Calculated properties

## monoclinic In3AsS3 (Cm, monoclinic), (010) facet, 10.1 Å slab
rMS-RPBEl results
remark: doubtful: it includes the strain energy of another functional's geometry
surface energy: 0.3 J/m²

## orthorhombic TiTaMo4 (Cmmm, orthorhombic), (100) facet, 6.7 Å slab
EAM (force field) results
surface energy: 2.0 J/m²

## monoclinic RhNbO4 (P2/c, monoclinic), (001) facet, 10.2 Å slab
r2SCAN+D3(BJ) results
surface energy: 1.8 J/m²

## tetragonal Ba8Ca (I4/mmm, tetragonal), (101) facet, 11.2 Å slab
DFT-HSE06 results
remark: doubtful: it includes the strain energy of another functional's geometry
surface energy: 0.4 J/m²

## half-Heusler HfPtPb, (110) facet, 9.1 Å slab
DFT-PBEsol results
surface energy: 1.6 J/m²

## InGa3N2As2 (Cm), (010) surface, 7.2 Å film
DFT (LDA) results
remark: doubtful: it includes the strain energy of another functional's geometry
surface energy: 0.1 J/m²

## orthorhombic YMoN3 (Ama2, orthorhombic), (100) facet, 5.6 Å slab
DFT-HSE06 results
surface energy: 1.4 J/m²

## Ta2AlC MAX phase (P63/mmc, hexagonal), (10-10) facet, 5.3 Å slab
DFT-r2SCAN results
surface energy: 2.9 J/m²

## Ba2PbF6 (Immm), (100) surface, 8.6 Å film
DFT-PBEsol results
surface energy: 0.4 J/m²

## orthorhombic Zn3S2Se (Cmc21, orthorhombic), (110) facet, 3.8 Å slab
DFT-HSE06 results
surface energy: 0.3 J/m²

## cubic Mn3CoSi (P213, cubic), (001) facet, 6.0 Å slab
PET-OMat-S (machine-learned potential) results
surface energy: 2.5 J/m²

## tetragonal MnNi3 (I4/mmm, tetragonal), (100) facet, 3.5 Å slab
MEAM (force field) results
remark: not the ground state
surface energy: 1.9 J/m²

## monoclinic Pt5Al (C2/m, monoclinic), (110) facet, 10.9 Å slab
DFT-PBEsol results
surface energy: 2.1 J/m²

## TiV2WN2 (Imm2), (010) surface, 8.4 Å film
DFT-r2SCAN results
surface energy: 2.1 J/m²

## low-cristobalite AlPO4 (C2221, orthorhombic), (110) facet, 10.2 Å slab
DFT-r2SCAN results
surface energy: 1.1 J/m²

## tetragonal RuNi3Al4 (P4/mmm, tetragonal), (110) facet, 10.4 Å slab
N12 results
remark: doubtful: it includes the strain energy of another functional's geometry
surface energy: 2.0 J/m²

## tetragonal HfNiSi2 (P4/nmm, tetragonal), (100) facet, 7.3 Å slab
r2SCAN+rVV10 results
surface energy: 2.2 J/m²

## tetragonal NbCuAl (I4mm, tetragonal), (110) facet, 16.2 Å slab
PET-OMat-S (machine-learned potential) results
surface energy: 1.8 J/m²

## monoclinic BaAuBiSe3 (P21/m, monoclinic), (001) facet, 9.1 Å slab
PET-MAD-S 1.6 (machine-learned potential) results
surface energy: 0.4 J/m²

## Ir4Zn5 (I4/mmm), (110) surface, 5.6 Å film
DFT-r2SCAN results
surface energy: 2.4 J/m²

## monoclinic Ba2GaSnAs (P21/m, monoclinic), (010) facet, 9.2 Å slab
MS0 results
remark: doubtful: it includes the strain energy of another functional's geometry
surface energy: 0.7 J/m²

## hexagonal CrIr2 (P-62m, hexagonal), (10-10) facet, 12.4 Å slab
TM results
remark: doubtful: it includes the strain energy of another functional's geometry
surface energy: 3.1 J/m²

## tetragonal Nb2MoGa2 (P4/mbm, tetragonal), (100) facet, 13.5 Å slab
DFT-PBEsol results
surface energy: 2.6 J/m²

## double perovskite Sr2IrCuO6, (100) facet, 5.3 Å slab
PBEsol+SOC results
remark: not the ground state; doubtful: it includes the strain energy of another functional's geometry
surface energy: 0.9 J/m²